DFT results

(010) GaIrYLa surface in No. 38, 4.2 Å film / DFT-r2SCAN / average DOS within approximately ±0.2 eV of the Fermi level 0.823 states/eV per atom
TiZr2HfS4O4 in No. 5 / DFT-PBEsol (remark: doubtful: the cell and its end members may not have kept one structure) / mixing energy relative to HfZr2TiO8 and HfZr2TiS8 in the C222 structure 196.7 meV/atom
ZnCdMgO3 in No. 12 / DFT-PBEsol / VRH shear modulus G 65.11 GPa / E_VRH 171.6 GPa / Hill-averaged Poisson ratio 0.318
Sn2ZrSe6 in No. 162, 2D sheet, 1 layer / rVV10 / EA 6.01 eV
(110) SnPb3Se4 surface in No. 123, 9.1 Å film / DFT-r2SCAN / IP 4.32 eV
(110) Ag3PdSc4 surface in No. 123, 11.8 Å film / r2SCAN+SOC / WF 3.56 eV
V3Si2 in P4/mbm, (100) surface, 12.6 Å film / optB86b-vdW / average DOS within approximately ±0.2 eV of the Fermi level 0.843 states/eV per atom
(100) Zr3SiN surface in No. 63, 5.1 Å film / DFT-r2SCAN / surface energy 2.32 J/m2
(11-20) BiAgSr surface in No. 166, 7.5 Å film / DFT-PBEsol / ⟨d_NN⟩ 3.030 Å / vertical distance between the film's topmost and bottommost nuclei 5.702 Å / shortest interatomic distance 2.841 Å
Ru2B3 in No. 194, lead substituting for ruthenium, 1 in 16 / DFT-r2SCAN / a 2.939 Å / c-axis lattice parameter 12.89 Å / mean distance between the dopant and its 7 nearest neighbours 2.415 Å / volumetric strain based on volume per atom 3.080 %
calcium iridate in No. 63, chlorine substituting for oxygen (4-fold site), 1 in 18 / DFT (LDA) / average DOS within approximately ±0.4 eV of the Fermi level 0.529 states/eV per atom
Zn2Cd3Se2Te3 in No. 160 / MACE-MPA-0 (machine-learned potential) / lowest Γ-point phonon frequency excluding acoustic modes (imaginary reported as negative) 22.51 cm^-1